Calculated properties

According to r2SCAN+rVV10, rubidium silver iridium chloride (Rb2AgIrCl6) (Fm-3m) has an energy above the convex hull of 0.0 meV/atom, a cohesive energy per atom of 3.42 eV/atom, a D_calc of 4.54 g/cm^3 and an E_form (SOC) of -1.400 eV/atom.

At the r2SCAN+U level, calcium vanadium oxide (Ca2VO4) (I-42d) shows an energy above the convex hull of 56 meV/atom and a D_calc of 3.11 g/cm^3.

At the DFT (r2SCAN) level, ZnTe6O13 (R-3) shows an energy above the convex hull of 8 meV/atom, a cohesive energy per atom of 3.72 eV/atom, a D_calc of 6.00 g/cm^3 and an E_form (SOC) of -1.103 eV/atom.

At the r2SCAN+U level, potassium titanium fluoride (KTi2F7) (P2/m) shows an energy above the convex hull of 3 meV/atom and a D_calc of 3.34 g/cm^3.